First-principles data

Task: estimate the DFT-HSE06 result for a Si vacancy with added H near the interface of SiO2 on Si(001) (model 3) (3.4 Å into the Si from interface 1) (remark: one site in one model; a nearby site is lower; a lower state of another sort isn't counted; includes a wider rearrangement of the stack; its rebonding leaves an atom further out short of a bond; not checked against measurements).
Answer: binding energy (positive if bound) relative to interstitial H 8.3 Å into the Si (Fermi level at mid-gap of Si) 2.05 eV